Simulation summary

Calculations on gaseous CHFCl (name: chlorofluoromethyl radical) with ωB97M-V//ωB97X-D3(BJ) (remark: not checked against measurements) yield an ionization energy without geometry relaxation of 9.15 eV, a vertical electron affinity EA_v of 0.06 eV and an anion vertical electron detachment energy (VEDE) of 2.36 eV.

Calculations on gaseous Os(OH) (name: hydroxoosmium) with binary-encounter-Bethe (BEB) theory on Hartree-Fock orbitals with an ωB97M-V threshold (remark: not checked against measurements; its ionization threshold is unsure; Hartree-Fock's electronic state may differ from DFT's) yield a peak total electron-impact ionisation cross-section of 7.50 Å² and an electron impact energy at maximum σ_ion of 74 eV.

With r2SCAN, we obtain for Sb on Ga's site in wurtzite GaN [P63mc] (charge 0) (remark: such values missed their lab check) a N 1s core-electron binding energy shift ΔCEBE referenced to defect-free bulk (initial-state model, mean of 3 atoms at a distance of 2.1 Å from the defect centre) of 0.35 eV, a N 1s initial-state CLS (binding-energy scale, perfect-crystal reference) of one atom at a distance of 2.7 Å from the defect centre of -1.22 eV and a N 1s core-electron binding energy shift ΔCEBE referenced to defect-free bulk (initial-state model, mean of 3 atoms at a distance of 5.0 Å from the defect centre) of -0.51 eV.

Calculations on an O atom (bonded to 2 In and 1 Ga; 2.87 Å from the defect) at an O vacancy holding two H (charge 0; as two H on metals; the missing O was bonded to 2 In and 2 Zn; nearest metals Zn at 2.1 Å, In at 2.2 Å, Zn at 2.6 Å, In at 3.2 Å and Ga at 3.4 Å) in low-density amorphous InGaZnO₄ (5.24 g/cm³) with r2SCAN (remark: such values missed their lab check; a learned potential made the glass; includes a lasting rearrangement of the glass) yield a ¹⁷O quadrupolar coupling constant C_Q of 5.71 MHz and an EFG tensor asymmetry of 0.04.

With r2SCAN, we obtain for Ag incorporated on the Ga sublattice (Ag_Ga) in GaAs a nearest-neighbour Ag–As distance, charge state -1 of 2.49 Å, a distance of the Ag atom from the lattice site, charge -1 of 0.01 Å, a nearest-neighbour Ag–As distance, charge state -2 of 2.48 Å and a distance of the Ag atom from the lattice site, charge -2 of 0.02 Å.

Calculations on the deprotonation of [NiCl₂(H₂O)₄] to [NiCl₂(OH)(H₂O)₃]⁻ and H⁺ in aqueous solution with LC-ωPBE-D3(BJ)/SMD//B3LYP-D4 with no outer waters and a literature proton hydration energy (remark: the same calculation in ωB97M-V/SMD missed its lab check; the method's mean absolute error on like measurements is 4.1 log units) yield an acidity constant pK_a at 25 °C of 16.3.

Calculations on the reaction H(g) → H(surface) on H/Si(100), coverage 3.4 H nm⁻², adsorbed on the clean p(2×2) buckled-dimer reconstruction (1.18 nm² slab cell) with r²SCAN+rVV10 (remark: this method missed its lab check on metals) yield a ΔEr averaged over coverage from 0 to this value of -3.40 eV.

Calculations on a Zn atom (bonded to 4 O at 1.90 to 2.04 Å) (the higher in coupling of 2 such) in amorphous In-Ga-Zn oxide (In:Ga:Zn = 5:1:6) (defect-free, quenched sample 4) with r2SCAN (remark: such values missed their lab check; a learned potential made the glass) yield a ⁶⁷Zn quadrupolar coupling constant C_Q of 23.0 MHz and an EFG tensor asymmetry of 0.43.

With r²SCAN+rVV10, we obtain for the reaction PhPO3H2 → C6H6O3P* + H* (by O-H scission; PhPO3H2 = phenylphosphonic acid) on a-Al₂O₃ slab with 7.2 surface OH per nm² (in-plane cell area 1.11 nm²) (remark: this method missed its lab check on barriers; a lower path may exist; includes a surface proton's move; one patch of a glass that a learned potential made; other bonds change too; the slab has a lower form) an activation barrier from the adsorbed state of 0.86 eV.

With ωB97M(2)//PBE0-D3(BJ), we obtain for the gas-phase reaction AlCl2(OH) → AlCl2 + OH (remark: not checked against measurements) a bond dissociation enthalpy (BDE) at 298 K of 529.1 kJ/mol.

With harmonic transition-state theory on r²SCAN+rVV10//rev-vdW-DF2, we obtain for the IrCl(CO)₃* + AlI₂* → Ir(CO)₃* + AlClI₂* step on the (110) surface of IrAl with mixed Al/Ir termination (remark: the same calculation in rev-vdW-DF2 missed its lab check on barriers; only an estimate, as no saddle converged) a log10 of the forward reaction rate per site in s⁻¹ at unit coverages and 200 °C of 13.0, a log10 of the forward reaction rate per site in s⁻¹ at unit coverages and 300 °C of 13.1, a log10 of the forward reaction rate per site in s⁻¹ at unit coverages and 400 °C of 13.1 and a log10 of the reverse rate coefficient in s⁻¹ per surface site at 300 °C, for unit coverages of the reacting species of -0.1.

Calculations on gaseous TaCl (name: tantalum monochloride) with ωB97M-V//ωB97X-D3(BJ) (remark: a ground state's spin is unsure) yield an E_elec(S = 2) − E_elec(S = 1) of 0.30 eV.

Calculations on an O atom (of a hydroxyl; neighbours Ga at 1.89 Å (which has 4 O), Ga at 1.99 Å (5 O); H at 0.985 Å; 0.98 Å from the defect) at interstitial H (charge +1; as a hydroxyl; nearest metals Ga at 2.4 Å, Ga at 2.5 Å, Ga at 2.8 Å, Ga at 3.3 Å and Ga at 3.3 Å) in Ga₂O₃ with an amorphous structure with r²SCAN with a full core hole (remark: such values missed their lab check; a learned potential made the glass; includes a lasting rearrangement of the glass) yield a defect-induced shift of the same atom's O K-edge onset of 1.89 eV and a centre-of-gravity shift of the O K-edge absorption spectrum with respect to the same atom in the defect-free cell of 0.83 eV.

With B2GP-PLYP-D3(BJ)//ωB97X-D3(BJ), we obtain for the reaction ReOF(g) + e⁻ → ReO⁺(g) + F⁻(g) + e⁻ (remark: not checked against measurements; a ground state's spin is unsure) a thermodynamic threshold (T = 0 K) of 11.30 eV.

With PBEsol (partly with r²SCAN force constants) + T-matrix and Boltzmann transport, we obtain for C in an interstitial position (Cᵢ) in zinc-blende BN (net charge +1, 1 unpaired e⁻, 1E20 defects/cc, temperature 300 K, relaxation-time approx., free-carrier scattering omitted) (remark: the same calculation in r2SCAN missed its lab check on dopants that give free carriers; the defect's scattering is probably a little low; leaves out scattering by the defect's spin or reorientation; from a small supercell, whose images affect the defect strongly) a frequency below which phonons contribute 50% of κL of 6.1 THz and a phonon MFP Λ at κ_cum/κL = 50% of 410 nm.

Calculations on the gas-phase electron-impact dissociative ionization Al(NH₂) + e⁻ → NH₂⁺ + Al + 2e⁻ with ωB97M-V//ωB97X-D3(BJ) (remark: not checked against measurements) yield a thermodynamic threshold (T = 0 K) of 15.54 eV.

Calculations on the reaction [C2H3O2]* + Ru(tmm)(CO)3 → [C2H3O2]Ru(tmm)(CO)2* + CO (Ru(tmm)(CO)3 = tricarbonyl(trimethylenemethane)ruthenium) at a full inhibitor layer of acetic acid (bound by AcOH → C2H3O2* + ½ H2; 6.8 per nm²), less one molecule per cell, on pristine Co(0001) (10 Pa gas pressure, 1.47 nm² cell) with transition-state theory on r²SCAN+rVV10 (remark: not checked against measurements; an upper limit; from a constrained structure, not a true saddle; the true top may be higher; with estimated vibrations) yield a log10 of the attempt frequency for reaction from the adsorbed state in s⁻¹ at 250 °C of 12.2 and a base-10 logarithm of the unimolecular rate constant from the adsorbed state in s⁻¹ at 250 °C of -4.9.

With PBEsol, we obtain for the band of the Ge-O stretch of O bonded to Ge and Si (mixed with the Si-O stretch of O bonded to Ge and Si; one mode per cell) at the reacting site after the step O-H* + SiMe3(NMe2) → O-SiMe3* + HNMe2 on OH/H-terminated Ge(100)-(2×1) (one of each per dimer, all OH on the same side of the dimer row) (1.3 nm² per periodic cell) (remark: not checked against measurements; the product may have lower forms) an infrared intensity per cell for polarization perpendicular to the surface of 1.9 km/mol.

Calculations on Al on Ti's site in amorphous Ru50Ti50 (mean over sites) with r2SCAN (remark: not checked against measurements; a learned potential made the glass; only 1 site gave a value; sites were chosen for an easy hop of the host's atom) yield a binding energy with an adjacent titanium vacancy, positive when binding is favorable of 0.07 eV and a jump barrier into an adjacent titanium vacancy of 1.23 eV.

Calculations on an interstitial O2 molecule in amorphous In-Zn oxide (In:Zn = 5:1) (mean over sites beside voids) with HSE06 (remark: a learned potential made the glass; not checked against measurements, and a related check on crystals missed) yield a charge-state transition level (2-/0) under the CBM of 0.16 eV, a charge-state transition level (1-/0) under the CBM of 0.41 eV and a charge-state transition level (2-/1-) under the CBM of -0.07 eV.

Calculations on bis(2,4-dimethylpentadienyl)ruthenium adsorbed on a full inhibitor layer of acetic acid (bound by AcOH + OH* → C2H3O2* + H2O; 3.4 per nm²) on a-SiO₂ slab with 4.1 surface OH per nm² (in-plane cell area 1.45 nm²) with r²SCAN+rVV10 (remark: not checked against measurements; one patch of a glass that a learned potential made; the slab has a lower form) yield a molecular ΔE_ads (negative for binding) of -0.78 eV.

With LDA, we obtain for a (111) superlattice of perovskite SrTiO3 and SrHfO3 (1 and 1 cation planes in turn, stress-free) (remark: not checked against measurements) a total energy relative to the perovskite end members (0.5 SrTiO₃ + 0.5 SrHfO₃) of 68.6 meV per formula unit.

Calculations on the [Pb(NO₃)₂(H₂O)₂] species in an aqueous medium (roughly pentagonal pyramidal, singlet, ligand bound by 4 O; ligand, in any protonation state: nitrate) with B3LYP-D4/C-PCM with no outer waters (remark: a structure keeps a stray imaginary mode) yield a largest harmonic vibrational wave number ν̃ of 3826 cm⁻¹.

Calculations on the formation of the NH₃⁺/SnCl₄⁻ ion pair in electron collisions with free SnCl₄(NH₃) molecules with r²SCAN-D4//ωB97X-D3(BJ) (remark: not checked against measurements) yield a thermodynamic threshold (T = 0 K) of 8.00 eV.

Calculations on Al-substituted rutile TiO₂ (16-f.u. supercell, 2 Al_Ti, 1 oxygen vacancy) (epitaxial (101) film at a biaxial strain of +2%, most stable of the arrangements tested, P1 structure, in the ideal rutile frame) with LDA (remark: the same calculation in PBEsol on the r2SCAN+rVV10 structure missed its lab check; the rutile cell can't hold a distortion that may lower it; for one orientation of the dopants) yield an optical dielectric constant ε_opt (E ∥ a) of 6.09, an ε∞ (E ∥ b) of 6.14 and an ε∞ along c of 7.61.

Calculations on aqueous [VO(OH)2(H2O)2] (trigonal bipyramidal, doublet) with ωB97M-V/SMD//B3LYP-D4 with no outer waters yield an IAO charge on V of 1.44 e, an IAO group charge averaged over the hydroxide ligands of -0.56 e, an average net charge per water ligand from IAO population analysis of 0.18 e, a q_IAO(O_oxo) of -0.68 e, an intrinsic atomic orbital (IAO) charge of the most positive hydrogen of 0.440 e and an electron spin population at the vanadium centre of 1.10.

With r²SCAN-D4//ωB97X-D3(BJ), we obtain for gaseous MoCl4(NCMe) (name: (acetonitrile)tetrachloromolybdenum) (remark: not checked against measurements) an ionization energy without geometry relaxation of 7.88 eV, an adiabatic ionization potential of 7.83 eV, a vertical electron affinity EA_v of 1.47 eV, an electron affinity E(optimized neutral) − E(optimized anion) of 2.26 eV and an anion vertical electron detachment energy (VEDE) of 2.87 eV.

Calculations on a C atom (in C2H5Ga; bonded to 3 H and C) of reacted GaEt3 (split into C2H5Ga (on Al and Ru) and 2 × C2H5 (on Ru)) on pristine RuAl (110) facet (1.00 nm⁻² coverage) with r²SCAN ΔSCF on r²SCAN+rVV10 geometries (remark: not checked against measurements; other products may be lower; the hole is probably overscreened in this small cell; a charge-transfer final state, so the main line may lie higher) yield a C 1s core-level shift vs. C bonded to 3 H and C in gaseous TEGa (adsorbate-free surface work function added) of -0.54 eV and a final-state (screening) part of the C 1s shift (relative to C bonded to 3 H and C in gaseous GaEt3, after adding the adsorbate-free surface's work function) of -1.65 eV.

Calculations on interstitial H in amorphous In-Ga-Zn oxide (In:Ga:Zn = 3:2:1) (mean over sites) with DD-PBE0 + transition-state theory with r²SCAN prefactors (remark: a learned potential made the glass; not checked against measurements) yield a log10 proton hopping rate [s⁻¹], lowest-Ea jump to a neighboring O, charge +1, 100 °C of 5.1, a log10 proton hopping rate [s⁻¹], lowest-Ea jump to a neighboring O, charge +1, 250 °C of 7.2 and a log10 proton hopping rate [s⁻¹], lowest-Ea jump to a neighboring O, charge +1, 400 °C of 8.4.

With r²SCAN+rVV10, we obtain for the removal of one surface atom as SiF4(g) on rearranged form of amorphous Si3N4 with F and NH, after replacing 0.9 N per nm² by 3 F each (1.16 nm² slab cell) (remark: not checked against measurements; an upper bound; one patch of a glass that a learned potential made) a removal energy of the most easily removed site found, with surface species providing any ligands of 5.79 eV.

Calculations on the gas-phase reaction SbH2(NCO) → SbH + HNCO with transition-state theory on ωB97M(2)//PBE0-D3(BJ) (remark: not checked against measurements; the products need a change of spin) yield a decadic logarithm of k∞ in s⁻¹ at a temperature of 200 °C of -9.5, a decadic logarithm of k∞ in s⁻¹ at a temperature of 300 °C of -5.4 and a decadic logarithm of k∞ in s⁻¹ at a temperature of 400 °C of -2.6.

Calculations on Ag incorporated on the Zr sublattice (Ag_Zr) in tetragonal ZrO₂ with r²SCAN with HSE06 band edges (remark: such peaks were too low in GaN) yield a luminescence peak if a centre of charge -2 captures an electron radiatively of 1.93 eV.